DFT results

orthorhombic RhSi (space group Pnma), antimony diffusion by exchange with a vacancy, Si-site species + V_Si pair, cell setting with b < a < c by r²SCAN => Bader charge on Sb at the saddle point 0.45 e, local magnetic moment on Sb in the transition state 0 μ_B, defect relaxation volume in the saddle-point configuration 8.6 Å³, shortest Sb-Rh interatomic distance at the saddle point 2.44 Å, shortest Sb-Si interatomic distance at the saddle point 2.54 Å